Simulation summary

Formula, Space group, System, Method, Remark, Result
Sr3BN3, P4/mmm, -, r2SCAN meta-GGA, -, phonon free energy at 50 K 64 meV per atom; phonon free energy at 100 K 62 meV per atom; phonon free energy at 200 K 48 meV per atom; phonon free energy at 298 K 26 meV per atom; phonon free energy at 600 K -79 meV per atom; phonon free energy at 1000 K -272 meV per atom
tetragonal SrAgTeF, "P4/nmm, no. 129", n-type carriers, HSE06+SOC, -, peak relaxation-time-normalized power factor at 300 K 2.0 ×10¹⁰ W/(m K² s); peak relaxation-time-normalized power factor at 600 K 5.4 ×10¹⁰ W/(m K² s); peak relaxation-time-normalized power factor at 900 K 9.5 ×10¹⁰ W/(m K² s)
monoclinic Al₂Se₃, "Cc, no. 9", -, r2SCAN meta-GGA, signs depend on the cell's orientation, SHG coefficient d33 -8.80 pm/V; SHG coefficient d31 5.36 pm/V; SHG coefficient d32 3.78 pm/V; SHG coefficient d13 -1.44 pm/V; SHG coefficient d12 0.55 pm/V; SHG coefficient d11 0.43 pm/V
Mg3As2, Ia-3, -, r2SCAN meta-GGA, -, frequency ω of the strongest infrared-active mode 255 1/cm; integrated molar absorption coefficient of the strongest IR band 1401 km/mol; total infrared intensity 1899 km/mol; highest polar longitudinal optical phonon frequency 327 1/cm
CsLuCdTe3, Cmcm, -, r²SCAN+rVV10 and r²SCAN, -, frequency ω of the strongest infrared-active mode 96 1/cm; integrated molar absorption coefficient of the strongest IR band 236 km/mol; total infrared intensity 688 km/mol; highest polar longitudinal optical phonon frequency 178 1/cm
rhombohedral Na₃Rh(NO₂)₆, "R3̄m, no. 166", -, r2SCAN meta-GGA, without LO-TO splitting, ω_max(Γ) 1496 1/cm
trigonal LaPdSbO₆, "P312, no. 149", -, r2SCAN meta-GGA, -, specific heat at constant volume at 298 K 0.363 J/g·K
orthorhombic TbBS₃, "Pna2₁, no. 33", temperature: 600 K, r2SCAN meta-GGA, -, percentage ratio of third-order to harmonic forces under classical thermal sampling 23; four-phonon share of heat-carrying phonon scattering in per cent 9; percentage contribution of tunneling to thermal conductivity 21